crystal & theory & remark & harmonic heat capacity (500 K) [J/(g K)] & harmonic heat capacity (600 K) [J/(g K)] \\
\hline
melt-quenched amorphous Zn0.69In0.2Ga0.06Si0.05O1.18 & r2SCAN+rVV10 & a learned potential made the glass & 0.532 & 0.547 \\